First-principles data

## HfZrNb2N4 in Pmmm, +2.25% biaxial strain in the (100) plane, other dimensions held
MACE-MPA-0 (machine-learned potential) results
elastic strain energy: 21.26 meV/atom
mean in-plane stress σ_∥ (positive = tensile): 12.54 GPa